Computed values

Calculations on an O atom (bonded to 1 In, 1 Ga and 2 Zn at 1.88 to 2.18 Å) in amorphous InGaZnO4 (defect-free, quenched sample 3) with HSE06 on r2SCAN geometries (remark: such values missed their lab check; a learned potential made the glass) yield a ¹⁷O C_Q of -3.31 MHz. With LAK on r2SCAN geometries, we obtain for an O atom (bonded to 4 In; 3.15 Å from the defect) at an O vacancy holding one H (charge +1; as H on metal; the missing O was bonded to 2 In, 1 Ga and 1 Zn; nearest metals In at 2.0 Å, In at 2.2 Å, Ga at 2.3 Å, Zn at 2.9 Å and Ga at 3.3 Å) in amorphous oxide with a metal composition of In:Ga:Zn = 3:1:2 (remark: such values missed their lab check; a learned potential made the glass) a ¹⁷O C_Q of 1.06 MHz. With r2SCAN meta-GGA, we obtain for an O atom (bonded to 3 In and 1 Zn; 2.79 Å from the defect) at interstitial H (charge -1; as a hydroxyl; nearest metals In at 2.4 Å, In at 2.6 Å, Zn at 2.6 Å, In at 2.6 Å and In at 3.3 Å) in amorphous oxide with a metal composition of In:Ga:Zn = 2:1:1 (remark: such values missed their lab check; a learned potential made the glass; it may ionize in a larger cell; metals trap two of the electrons, and in HSE06 such forms are almost never as stable as charge +1) a ¹⁷O C_Q of 3.96 MHz and a quadrupolar asymmetry parameter η$_Q$ of 0.44. Calculations on an O atom (bonded to 1 In and 2 Ga; 2.43 Å from the defect) at interstitial H (charge -1; as a hydroxyl; nearest metals Ga at 2.3 Å, Ga at 2.5 Å, In at 2.7 Å, Ga at 2.9 Å and In at 3.1 Å) in amorphous In-Ga oxide (In:Ga = 1:2) with r2SCAN meta-GGA (remark: such values missed their lab check; a learned potential made the glass; metals trap two of the electrons, and in HSE06 such forms are almost never as stable as charge +1) yield a ¹⁷O C_Q of 4.74 MHz and a quadrupolar asymmetry parameter η$_Q$ of 0.41.